Simulation summary

| crystal | space group | method | volume [Å³ per atom] |
|---|---|---|---|
| In2SiS5 | P1 | DFT-PBEsol | 26.9 |